First-principles data

monoclinic hafnium dioxide [P21/c], Al(Hf)-S(O), charge +3, at a 3-fold site of O, C1 symmetry, local vibrational mode: the 2nd highest of 2, mainly a stretch of O-S
functional: HSE06 at r2SCAN's lattice
remark: its lab check passed, but had no case like this; may lie within the host's longitudinal optical band
wave number within the harmonic approximation: 893 cm-1

otherwise H-passivated (110) surface of Si, band of the bend of GeH bonded to Ge and two Si (2 modes per cell) at the reacting site after the step PH3(g) → PH2* + H* (at two bonded surface atoms (bare Ge and bare Ge)), cell covering 1.3 square nanometres
functional: r2SCAN+rVV10
remark: the product may have lower forms
intensity-weighted ⟨ν̃_harm⟩: 576 cm-1
harmonic band position after H → D exchange: 413 cm-1

Q³ α-cristobalite SiO2(101) surface (4.9 SiOH nm⁻²), loss peak (mostly the bend of OH bonded to Si) in the infrared difference spectrum (after less before, reacting groups only, field normal to the surface, 20 cm-1 line width) of the step Ta-O-H* + HfCl4 → Ta-O-HfCl3* + HCl (earlier: TaCl5 binds at O-H and loses Cl as HCl, then H2O replaces the grafted group's Cl with OH, releasing HCl (four times)), cell covering 1.6 square nanometres
functional: r2SCAN+rVV10
remark: such values missed their lab check in r2SCAN+rVV10; the product may have lower forms
wave number (harmonic): 1123 cm-1

(0001)-oriented β-Si3N4 with 6.0 NH2 and 6.0 NH surface species per nm², band of the rock of NH2 bonded to Si (3 modes per cell) at the reacting site before the step N-H* + SiPh(OMe)3 → N-SiPh(OMe)2* + MeOH, cell covering 1.5 square nanometres
functional: r2SCAN+rVV10
remark: such values missed their lab check in r2SCAN+rVV10
intensity-weighted ⟨ν̃_harm⟩: 875 cm-1
harmonic band position after H → D exchange: 697 cm-1